Q: What does PBEsol ΔSCF on r2SCAN+rVV10 geometries give for a surface Hf atom (bonded to 5 O and N, and to Cl of the adsorbate; 1.2 Å below the adsorbate-free surface's top heavy atom) beside intact adsorbed MoO2Cl2 on aminated monoclinic HfO2(001), with 3.8 bridging NH2 and 3.8 bridging OH per nm² (coverage 0.95 per nm²) (remark: its lab check passed, but had no case like this; the surface is metastable, as it has a lower form; its calibration, in a metal, may not carry over; less sure for a transition metal in a compound)?
A: The Hf 4f7/2 binding energy (referenced to the vacuum level of the adsorbate-free surface, calibrated to one measured line) is 20.43 eV.

Task: estimate the PBEsol ΔSCF on r2SCAN+rVV10 geometries result for a Hf atom (bonded to 4 N, and to O of the surface) of intact adsorbed Hf(NMe2)4 on AlN(10-10) with one OH on each surface Al atom and one H on each surface N atom (adsorption density 1.08 nm⁻²) (remark: its lab check passed, but had no case like this; the surface is metastable, as it has a lower form; its calibration, in a metal, may not carry over; at best metastable, as a reacted form is lower; less sure for a transition metal in a compound).
Answer: Hf 4f7/2 binding energy (referenced to the vacuum level of the adsorbate-free surface, calibrated to one measured line) 19.11 eV

Q: What does PBEsol ΔSCF on r2SCAN+rVV10 geometries give for a Hf atom (bonded to H and 8 C, and to 4 Ru of the surface) of intact adsorbed HfCp2Me2 on pristine Ru(0001) (adsorption density 0.99 nm⁻²) (remark: its lab check passed, but had no case like this; partly dissociated, with a bond stretched by over 18%; its calibration, in a metal, may not carry over; less sure for a transition metal in a compound)?
A: The Hf 4f7/2 BE (vs. E_F, one-point calibration to experiment) is 15.20 eV.